At the rev-vdW-DF2 level, MnPb (No. 198) shows a ΔHf of 0.6 eV atom⁻¹.